{"formula": "bare (111)-oriented Ir", "case": "band of the bend of IrH bonded to 9 Ir (the lower in wavenumber of 2 such; one mode per cell) at the reacting site before the step Et* + H* → C2H6 (earlier: C2H6 dissociates at a bond to H), 1.0 nm² cell", "xc": "rev-vdW-DF2", "remark": "not checked against measurements", "surface-normal component of the infrared intensity per cell [km/mol]": 0.0}